First-principles data

Task: estimate the LAK on r²SCAN geometries result for an O atom (bonded to 1 In and 2 Ga at 1.92 to 2.12 Å) in low-density a-InGaZnO4 (ρ = 5.53 g/cm³) (undefected host, quenched structure no. 6) (remark: such values missed their lab check; a learned potential made the glass).
Answer: quadrupole coupling C_Q of ¹⁷O 6.15 MHz

Task: estimate the DD-r²SCAN result for a vacancy of Al next to interstitial H in alpha-Al2O3 (R-3c) (in its lowest form at each charge) (remark: not checked against measurements).
Answer: relaxation volume (charge -2, Fermi level at the valence band top) 4.2 Å³, relaxation volume (charge -2, Fermi level at the conduction band bottom) -11.9 Å³, slope of the formation energy with tensile biaxial strain in the (001) plane (charge -2, Fermi level at the valence band top) -241 meV/%, slope of the formation energy with tensile strain under uniaxial stress along [100] (charge -2, Fermi level at the valence band top, minimum over orientations) -104 meV/% and slope of the formation energy with tensile strain under uniaxial stress along [100] (charge -2, Fermi level at the valence band top, maximum over orientations) -56 meV/%